Simulation summary

Within r2SCAN-L, beta-yttrium disilicate is found to have a calculated largest E$_{g}$ near the Fermi energy of 5.058 eV and a calculated highest occupied to lowest unoccupied eigenvalue gap of 5.058 eV.

ordered Ta$_{1.5}$Nb$_{1.5}$Pt(10-10) [R32, no. 155] (8.4 Å film) was studied in GGA-PBEsol, where its γ$_{surf}$ equals 2.78 J m-2.

Within r²SCAN, Ti4Ir2Co4NiPtAl4 [I-42m] is found to have a largest on-site spin moment of 1.459 μ_B and an enthalpy of mixing ΔH$_{mix}$ from the P-4m2 end members Ti$_{2}$IrCo$_{2}$PtAl$_{2}$ and Ti$_{2}$IrCo$_{2}$NiAl$_{2}$ of 1.457 meV atom⁻¹.

Within HSE, Sn2NiF6 [P-3] is found to have an effective mass of electrons of 1.37 m0.

CoZn$_{8}$ [P-62m, no. 189] was studied in r²SCAN, where its volume equals 13.7 Å³ per atom.

Within optB88-vdW, Zr3Au2Zn4 [C2/m] (remark: doubtful: it includes the strain energy of another functional's geometry) is found to have a heat of formation of -0.41 eV/atom.

Within r²SCAN, Sn incorporated on the Ga sublattice (Sn$_{Ga}$) (site 2 of 3) in ordered Ga$_{0.375}$Al$_{0.625}$As$_{0.875}$Sb$_{0.125}$ [Cm, no. 8] (1 in 6) (remark: doubtful) is found to have an energy of substitution of 1.66 eV.

Within r²SCAN, CaPt2GaSn [P4/nmm] is found to have a heat of formation of -0.85 eV/atom.